Simulation summary

Formula & System & Theory & Remark & Isotropic hyperfine interaction with the ²⁹Si nucleus [MHz] & Anisotropic ²⁹Si hyperfine constant b (A∥ = a + 2b) [MHz] \\
\hline
4H-silicon carbide & Mg-N pair (Mg_Si–N_C), 4H polytype, charge +1, spin 1, on the hexagonal site of C and the quasi-cubic site of Si, about Cs symmetry, nucleus: Si with 4 C at 1.85 to 1.88 Å, 1.85 Å from the atom with the most spin, mean of 2 alike, the lower in isotropic coupling's size of 2 such & r2SCAN on HSE06 geometries & the isotropic part lacks core polarization & 11.1 & -0.52 \\